PET-OMat-S (machine-learned potential) gives trigonal MgLa3Al2 in P-3m1, no. 164 a lowest optical phonon frequency at Γ (imaginary shown as negative) of 50.45 cm-1.

PET-MAD-S 1.6 (machine-learned potential) predicts that orthorhombic PdCu5Zn6 in Cmmm, no. 65 has a lowest optical phonon frequency at Γ (imaginary shown as negative) of 85.98 cm-1.

PBEsol predicts that InAl3BAs5 in R3m has a lowest optical phonon frequency at Γ (imaginary shown as negative) of 36.95 cm-1.

PBEsol predicts that orthorhombic Y2IrNi in Amm2, no. 38 has a lowest optical phonon frequency at Γ (imaginary shown as negative) of 102.4 cm-1.